Simulation summary

DFT (r2SCAN) run on half-Heusler AuErPb, face: (1 0 0), rich: Pb finished: surface energy γ of the energetically favored (100) termination at the lead-rich limit = 0.69 J/m2, (100) work function (most stable termination, Pb-rich limit) = 4.26 eV